When Hf2NiAu in P4mm is calculated with r2SCAN meta-GGA, the basal-plane resistivity due to electron-phonon scattering at 300 K is 20.36 micro-ohm cm, the c-axis electron-phonon resistivity at 300 K is 24.69 micro-ohm cm, the λe-ph is 0.319 and the conduction-electron mean free path at 300 K is 6.475 nm.

We ran r2SCAN meta-GGA on Mo2Ru4AgAl in R-3m (remark: doubtful) and found that its basal-plane resistivity due to electron-phonon scattering at 300 K is 64.11 micro-ohm cm, its c-axis electron-phonon resistivity at 300 K is 42.26 micro-ohm cm, its λe-ph is 0.252 and its conduction-electron mean free path at 300 K is 10.52 nm.

When V2Sn in I4/mmm is calculated with r2SCAN meta-GGA, the basal-plane resistivity due to electron-phonon scattering at 300 K is 24.35 micro-ohm cm, the c-axis electron-phonon resistivity at 300 K is 29.62 micro-ohm cm, the λe-ph is 0.368 and the conduction-electron mean free path at 300 K is 5.716 nm.

When Ta2MoW5 in P-4m2 is calculated with r2SCAN meta-GGA, the basal-plane resistivity due to electron-phonon scattering at 300 K is 5.250 micro-ohm cm, the c-axis electron-phonon resistivity at 300 K is 5.037 micro-ohm cm, the λe-ph is 0.209 and the conduction-electron mean free path at 300 K is 20.75 nm.

We ran DFT (PBEsol) on W3Ta2C5 in P-6m2 (in the W3Mo2C5 lattice) and found that its basal-plane resistivity due to electron-phonon scattering at 300 K is 17.24 micro-ohm cm, its c-axis electron-phonon resistivity at 300 K is 72.52 micro-ohm cm, its λe-ph is 0.444 and its conduction-electron mean free path at 300 K is 5.523 nm.

We ran r2SCAN meta-GGA on Hf2CS in R-3m (in the Hf2CSe lattice) and found that its basal-plane resistivity due to electron-phonon scattering at 300 K is 39.19 micro-ohm cm, its c-axis electron-phonon resistivity at 300 K is 409.8 micro-ohm cm, its λe-ph is 0.551 and its conduction-electron mean free path at 300 K is 6.611 nm.

We ran r2SCAN meta-GGA on ScZn2Ge in P4/mmm and found that its basal-plane resistivity due to electron-phonon scattering at 300 K is 9.217 micro-ohm cm, its c-axis electron-phonon resistivity at 300 K is 12.11 micro-ohm cm, its λe-ph is 0.295 and its conduction-electron mean free path at 300 K is 13.70 nm.

When Mo4AuC2As in P-6m2 (in the Ta4AuC2As lattice) is calculated with DFT (PBEsol) (remark: doubtful), the basal-plane resistivity due to electron-phonon scattering at 300 K is 90.11 micro-ohm cm, the c-axis electron-phonon resistivity at 300 K is 156.5 micro-ohm cm, the λe-ph is 1.317 and the conduction-electron mean free path at 300 K is 1.312 nm.